DFT results

Rh7Co (No. 225), neutral cobalt antisite on the rhodium site (next to 2 Co and 10 Rh), 32-atom supercell; HSE (remark: not the ground state; doubtful); net magnetic moment of the simulation cell (spin only) 13.72 Bohr magnetons
ordered GeSe0.5Te0.5 (No. 11), free-standing 2D crystal, 2L; HSE (remark: doubtful: the cells may differ in a second way, such as a distortion that only some of them made, so their differences needn't come from the stated change); computed electronic band gap 0.69 eV
CaLa6Te8 (No. 139); r²SCAN; lattice parameter along the a axis 9.155 angstrom; c-axis length 12.95 angstrom
SiN2 (No. 205), nickel atom occupying a silicon lattice site, 1 out of 16; HSE; computed maximum bandgap in the neighbourhood of the Fermi energy 3.667 eV; computed occupied-unoccupied gap 3.072 eV
AuAgC4N4 (No. 13), mercury atom occupying a silver lattice site, 1 out of 4; DD-r2SCANH; computed occupied-unoccupied gap 3.177 eV; net magnetic moment of the simulation cell (spin only) 1 Bohr magnetons; largest atomic spin magnetic moment 0.341 Bohr magnetons
(100) ScCoFeGe2 surface (No. 119), film 3.9 angstroms in thickness; HISS (remark: doubtful); workfunction 4.46 eV
(100) Zn2Ga2Al3 surface (No. 12), film 11.4 angstroms in thickness; MACE-MPA-0 (machine-learned potential); E_surf 0.69 J m⁻²
(110) La2AsSe surface (No. 123), film 15.2 angstroms in thickness; HSE; workfunction 2.58 eV
Zr3Te2 (No. 139), iodine atom occupying a tellurium lattice site, 1 out of 10; rVV10; density of states N(E) averaged over approximately EF ± 0.4 eV 0.753 states/eV per atom
ordered Sn0.25Si0.25Ge0.5 (No. 38), cobalt atom occupying a silicon lattice site, 1 out of 8; MACE-MPA-0 (machine-learned potential); energy of substitution 0.98 eV
ZrW6B7 (No. 15), well-separated dopants; HSE; density of states N(E) averaged over approximately EF ± 0.4 eV 0.297 states/eV per atom
NbRuCu4 (F-43m); GGA-PBEsol; B0 217 GPa
PbMnBr4 (P2/m), sheet, 2 layers; HISS; computed electronic band gap 4.12 eV
Ni3Ge2 (Pmma); r²SCAN; lattice parameter along the a axis 4.943 angstrom; b 3.789 angstrom; c-axis length 6.681 angstrom; ρ 8.529 g/cc; ⟨dNN⟩ 2.375 angstrom; shortest interatomic distance d_min 2.322 angstrom
HfTi2C2N (I4mm); LDA (remark: doubtful: it includes the strain energy of another functional's geometry); formation energy from the elements -1.32 eV atom⁻¹
ordered Ta0.5Nb0.5As0.75P1.25 (No. 1); r²SCAN; θD^el 488.9 K
Sc8AgGa2 (C2/m), (110) surface, 8.9 Å film; HSE; workfunction 3.26 eV
(10-10) MgCuP surface (No. 189), film 5.4 angstroms in thickness; r2SCAN+rVV10; E_surf 1.39 J m⁻²
ordered Mg0.25Zn0.75S0.5Se0.5 (No. 6), neutral magnesium antisite on the zinc site (site 3 of 3), 32-atom cell, chemical potentials of the pure elements; PBEsol+D3(BJ) (remark: doubtful: it includes the strain energy of another functional's geometry); E_form -1.31 eV
(110) VPd2Zn surface (No. 123), film 5.8 angstroms in thickness; HSE; computed electronic band gap 0.00 eV
(110) Nb2Mo2CN3 surface (No. 10), film 7.6 angstroms in thickness; r²SCAN; ⟨dNN⟩ 2.112 angstrom; film thickness measured between the outermost atomic centers 6.488 angstrom; shortest interatomic distance d_min 2.049 angstrom
Pd12Ag3Cu (No. 123), neutral silver antisite on the palladium site (site 5 of 5), 32-atom supercell; r2SCAN+SOC; density of states N(E) averaged over approximately EF ± 0.4 eV 0.863 states/eV per atom
Rb2AgLiTe2 (P-4m2); GGA-PBEsol; lattice parameter along the a axis 4.848 angstrom; c-axis length 8.010 angstrom; ρ 4.772 g/cc; ⟨dNN⟩ 3.120 angstrom; Ag–neighbour distance averaged over the 4 closest atoms 2.876 angstrom
Sn3AsTe2 (No. 2), chlorine atom occupying a tellurium lattice site, 1 out of 12; GGA-PBEsol; density of states N(E) averaged over approximately EF ± 0.4 eV 0.397 states/eV per atom
Mg3Pt3Al2 (P63/mcm), Cd substituting for Al, 1 in 8; optB88-vdW; density of states N(E) averaged over approximately EF ± 0.4 eV 0.371 states/eV per atom
SrScPd2Al (No. 119), neutral strontium self-interstitial, 25-atom supercell; HSE; density of states N(E) averaged over approximately EF ± 0.4 eV 0.546 states/eV per atom
Cu2MnSiSe4 (No. 121); GGA-PBEsol; computed occupied-unoccupied gap 0.128 eV
(10-10) Sc3Ru2NiSn3 surface (No. 189), film 12.8 angstroms in thickness; HSE; density of states N(E) averaged over approximately EF ± 0.2 eV 0.619 states/eV per atom
(010) Mg2Pt3Pd8 surface (No. 2), film 11.8 angstroms in thickness; GGA-PBEsol; E_surf 1.87 J m⁻²
Lu2ScAlO6 (No. 12), zirconium atom occupying a scandium lattice site, 1 out of 4; HSE; computed maximum bandgap in the neighbourhood of the Fermi energy 4.094 eV; computed occupied-unoccupied gap 1.047 eV; net magnetic moment of the simulation cell (spin only) 1 Bohr magnetons; largest atomic spin magnetic moment 0.329 Bohr magnetons
(001) MoPd12 surface (No. 204), film 7.3 angstroms in thickness; TM; density of states N(E) averaged over approximately EF ± 0.2 eV 1.118 states/eV per atom
B2 PdIn, vanadium atom occupying an indium lattice site, 1 out of 16; r²SCAN (remark: doubtful); net magnetic moment of the simulation cell (spin only) 2.989 Bohr magnetons